Calculated properties

PBE+U run on LiGdS2O8 (space group P-4n2) finished: largest single-site spin moment (m_max) = 6.840 μB
GGA-PBEsol run on intermetallic Ag4CuInSn2 (space group Pm, No. 6), (010) plane strained biaxially by -3% (remark: doubtful) finished: strain energy per atom = 9.991 meV atom⁻¹
PET-MAD-S 1.6 (machine-learned potential) run on indium gallium scandium nitride In2GaSc3N6 (space group Cm, No. 8) finished: B0 = 111 GPa
LAK run on ordered In0.25Al0.75N (space group P3m1, No. 156), uniaxial strain ε = -1.2% along [0001] finished: calculated energy gap = 2.25 eV
AM05 run on intermetallic AuPdSn2 (space group P-3m1, No. 164) finished: N(E) within ~0.2 eV of EF = 0.390 states/eV per atom, ⟨vF⟩ = 8.899 10⁵ m/s
GGA-PBE run on TaNbO5 (space group P21/m), -1.2% uniaxial strain along [010] finished: cell parameter a = 3.886 Å, b = 7.670 Å, length of lattice vector c = 6.810 Å, mass per unit volume = 5.992 g/cm^3, mean NN distance = 1.919 Å, shortest bond length from O to its first coordination sphere = 1.883 Å
GGA-PBE run on MnNiP2S6, sheet, -2% uniaxial strain along a shortest lattice vector finished: net magnetic moment μ = 0.70 μB/atom
GGA-PBEsol run on GaAl2B3P6 (space group P3m1, No. 156) finished: θD from elastic constants = 643.6 K
SevenNet-l3i5 (machine-learned potential) run on ordered Si0.5Ge0.5 (space group P3m1, No. 156) finished: atomic volume = 21.9 Å3/atom
PBEsol+U run on KFeF3 (potassium trifluoroferrate(II)) (space group I4/mcm, No. 140) (remark: doubtful: the run may have ended in a false, metastable or unconverged electronic or spin state) finished: N(E) within ~0.2 eV of EF = 0.810 states/eV per atom, spin polarisation in the vicinity of the Fermi level = -100 %
GGA-PBEsol run on intermetallic Hf2CuAl3 (space group Cm, No. 8), (001) plane strained biaxially by -1% finished: N(E) within ~0.2 eV of EF = 0.376 states/eV per atom, strain energy per atom = 2.920 meV atom⁻¹, average in-plane stress (σxx + σyy)/2 (tensile > 0) = -2.708 GPa
GGA-PBEsol run on InGaAsSb (space group Pmm2, No. 25), (100) plane strained biaxially by +0.8% finished: maximum distance from Sb to its first-shell neighbors = 2.783 Å, lattice strain Δd/d0 of the (100) planes = -0.515 %